Computed values

We ran HSE06 hybrid DFT on neutral H in an interstitial position (H<sub>i</sub>) in TaNb<sub>5</sub>P<sub>6</sub> in C2 (36-site supercell) and found that its calculated HOMO-LUMO gap is 0.000 eV. We ran SG4 on In<sub>4</sub>Al<sub>3</sub>As<sub>4</sub>Sb<sub>3</sub> in Cm and found that its calculated HOMO-LUMO gap is 0.000 eV. When Ge substituting for Mn (next to 4 Co and 4 Mn) in Mn2CoAl in F-43m (1 in 16) is calculated with HSE06 hybrid DFT (remark: doubtful: the moment doesn't fit the electron count, so bands are partly filled on this k-mesh), the calculated HOMO-LUMO gap is 0.000 eV, the net μ<sub>spin</sub> per cell is 65.25 μ_B and the largest local magnetic moment (spin contribution) is 3.825 μ_B. We ran HSE06 hybrid DFT on a Br dopant on a C site (BrC) (site 3 of 4) in 8H-carborundum (Br doping level: 12.5%) and found that its calculated HOMO-LUMO gap is 0.000 eV. We ran HSE06 hybrid DFT on an Ag dopant on an Au site (AgAu) in Hf<sub>3</sub>Au<sub>2</sub>Al in Fd-3m (1 in every 8 substituted) and found that its calculated HOMO-LUMO gap is 0.000 eV. When a neutral In vacancy (VIn) (site 4 of 6) in In<sub>3</sub>NP<sub>2</sub> in P3m1 (36-site supercell) is calculated with GGA-PBEsol, the calculated HOMO-LUMO gap is 0.000 eV. When As₁₄AuTe₂₀ in R3 is calculated with DFT-LDA, the calculated HOMO-LUMO gap is 0.000 eV. When an Ag dopant on a Hg site (AgHg) (site 6 of 7) in Hg<sub>7</sub>Se<sub>3</sub>Te<sub>4</sub> in Cm (1 in every 21 substituted) is calculated with HSE06 hybrid DFT, the calculated HOMO-LUMO gap is 0.000 eV. We ran r2SCAN meta-GGA on a neutral Sb-on-P antisite (site 1 of 5) in In8P5Sb3 in Cm (32-atom cell) and found that its calculated HOMO-LUMO gap is 0.000 eV. When ordered Cd<sub>0.375</sub>Hg<sub>0.625</sub>Se in Pm is calculated with r2SCAN+D4, the calculated HOMO-LUMO gap is 0.000 eV. We ran r2SCAN meta-GGA on a Hg dopant on an In site (HgIn) (site 2 of 2) in ordered In<sub>0.5</sub>Ga<sub>0.5</sub>Sb in Pmn2<sub>1</sub> (1 in every 8 substituted) and found that its calculated HOMO-LUMO gap is 0.000 eV. We ran MS1 on an As dopant on a Bi site (AsBi) in Bi<sub>2</sub>Sb<sub>2</sub>Te<sub>3</sub> in R-3m (1 in every 8 substituted) and found that its calculated HOMO-LUMO gap is 0.000 eV.